AgBr4Ga in C2/m, #12, freestanding sheet, 1-layer / PBE+D3(BJ) / formation enthalpy: -0.72 eV per atom
AlIn2N6Sc3 in Cm, #8 / GGA-PBEsol / formation enthalpy: -1.15 eV per atom
SnS2 (tin(IV) sulfide) in Fd-3m, #227 / revTPSS (remark: doubtful: it includes the strain energy of another functional's geometry) / formation enthalpy: -0.49 eV per atom [experiment: SnS2 (hexagonal, P-3m1): formation enthalpy -153.6 kJ/mol, or -0.5307 eV/atom (298.15 K)]
As2BaSrZn in P3m1, #156 / GGA-PBEsol / formation enthalpy: -0.80 eV per atom
Hf3S12Zr, freestanding sheet / PET-OMAD-S+D3(BJ) (machine-learned potential) / formation enthalpy: -1.35 eV per atom
GaInSSe in R3m, #160, freestanding sheet, 1-layer / r2SCAN+D3(BJ) / formation enthalpy: -0.65 eV per atom
Cl8HfZr in P-1, #2 / rev-vdW-DF2 / formation enthalpy: -2.04 eV per atom
As2Sb2Se3Te3 in Cm, #8 / DFT-LDA / formation enthalpy: -0.06 eV per atom